With DFT-r2SCAN, we obtain for a neutral Hf-on-Pd antisite in SrHfPd2 (P4/mmm) (32-atom cell, from the pure elements) a formation energy of 3.52 eV.

With r²SCAN-L, we obtain for As substituting for N in Mg2NF (I41/amd) (1 in 10) a calculated widest gap near the Fermi level of 2.293 eV and a calculated gap between filled and empty levels of 2.293 eV.

Calculations on a (1 1 0)-oriented WRuGe<sub>2</sub> surface (Fm-3m, No. 225) (4.3 Å thin film) with DFT-r2SCAN (remark: doubtful) yield a density of states within about 0.2 eV of the Fermi level of 0.555 states/eV per atom.

Calculations on Na incorporated on the Ca sublattice in CaNiO<sub>3</sub> (R-3c, No. 167) (substituted fraction x = 1/8) with DFT-PBEsol yield a density of states within about 0.4 eV of the Fermi level of 0.813 states/eV per atom.

Calculations on Be<sub>2</sub>Cd<sub>2</sub>SnPb<sub>3</sub>As<sub>8</sub> (C2, No. 5) with DFT-HSE06 (remark: doubtful: it includes the strain energy of another functional's geometry) yield an energy of mixing from BeCdSn2As4 and BeCdPb2As4 in the I-4 structure of -1.732 meV/atom.

With DFT-PBEsol, we obtain for Cs<sub>2</sub>PdS<sub>2</sub> (Immm, No. 71) a lowest optical phonon at the zone centre (negative if imaginary) of 46.66 cm⁻¹.

Calculations on the (11-20) surface of LaRuSbO6 (P312) (7.9 Å film) with r²SCAN+D3(BJ) (remark: doubtful: it includes the strain energy of another functional's geometry) yield a surface energy of 1.47 J/m2.

Calculations on a (11-20)-oriented Zr<sub>4</sub>InGeN<sub>2</sub> surface (P-6m2, No. 187) (6.5 Å thin film) with DFT-r2SCAN yield a surface energy of 1.64 J/m2.